DFT-HSE06 predicts that Li on Hg's site in Ag2HgI4 [P-42m] (remark: further charges may be stable) has a (0/-) CTL above the VBM of 0.19 eV and a (0/-) CTL below the CBM of 1.84 eV.

r²SCAN+rVV10 gives the (0001) Ag2Sr2SbP surface [P-6m2, hexagonal] (a half layer of Sr termination above AgP) an E_vac − E_F of 1.82 eV.

DFT-HSE06 predicts that La vacancy in SrLaMgTaO6 [Pc] (remark: further charges may be stable) has a (3+/2+) CTL above the VBM of 0.53 eV, a (3+/2+) CTL below the CBM of 5.27 eV, a (2+/+) CTL above the VBM of 0.80 eV, a (2+/+) CTL below the CBM of 5.00 eV, a (+/3-) CTL above the VBM of 1.30 eV and a (+/3-) CTL below the CBM of 4.50 eV.

r²SCAN+rVV10 predicts that Zn2CdMgSe4 [I-42m, tetragonal] has a Zn–Se nearest-neighbor distance of 2.46 Å, a Mg–Se nearest-neighbor distance of 2.55 Å and a Cd–Se nearest-neighbor distance of 2.63 Å.